{"compound": "tetragonal AgNiRu2", "space_group": "P4mm, tetragonal", "method": "HSE06 hybrid DFT", "remark": "doubtful: it includes the strain energy of another functional's geometry", "formation energy from the elements [eV/atom]": 0.37}
{"compound": "triclinic AlAs4Ga4N", "space_group": "P1, triclinic", "method": "r2SCAN meta-GGA", "formation energy from the elements [eV/atom]": -0.47}
{"compound": "NaLiMgTe2", "space_group": "P3m1", "method": "r2SCAN meta-GGA", "formation energy from the elements [eV/atom]": -1.15}
{"compound": "tetragonal AgCoP", "space_group": "P4/nmm, tetragonal", "method": "r2SCAN meta-GGA", "formation energy from the elements [eV/atom]": -0.16}
{"compound": "rhombohedral AuCs3Rb2Sb2", "space_group": "R-3m, rhombohedral", "method": "DFT (PBEsol)", "formation energy from the elements [eV/atom]": -0.47}
{"compound": "trigonal GeSc3Zn2", "space_group": "P-3m1, trigonal", "method": "DFT-LDA", "formation energy from the elements [eV/atom]": -0.57}
{"compound": "ScPdIn", "space_group": "Cmcm", "method": "SevenNet-0 (machine-learned potential)", "formation energy from the elements [eV/atom]": -0.69}
{"compound": "cubic Re3Sn", "space_group": "Pm-3n, cubic", "method": "HSE06 hybrid DFT", "formation energy from the elements [eV/atom]": 0.69}
{"compound": "hexagonal AuInZr", "space_group": "P63/mmc, hexagonal", "method": "MS0", "formation energy from the elements [eV/atom]": -0.60}
{"compound": "tetragonal Cs4F5Tl", "space_group": "I4, tetragonal", "method": "DFT-LDA", "remark": "doubtful: it includes the strain energy of another functional's geometry", "formation energy from the elements [eV/atom]": -2.64}
{"compound": "tetragonal Ag2Ba2H2SeTe", "space_group": "P4mm, tetragonal", "method": "SCAN", "remark": "doubtful: it includes the strain energy of another functional's geometry", "formation energy from the elements [eV/atom]": -0.89}
{"compound": "SnGeSi4", "space_group": "I-4m2", "method": "DFT-LDA", "formation energy from the elements [eV/atom]": 0.08}